Simulation summary

According to r²SCAN, Cs2ZrTe3O12 (R-3m, no. 166) has a hole mass (in the ab plane) of 6.0 m_e and a hole mass (along c) of 1.4 m_e.
At the r2SCAN+rVV10 level, K2HfCl8 (C2/m) shows a hole mass (at 13° from [101]) of 4.8 m_e, a hole mass (along b) of 8.4 m_e and a hole mass (at 14° from [10−1]) of 30 m_e.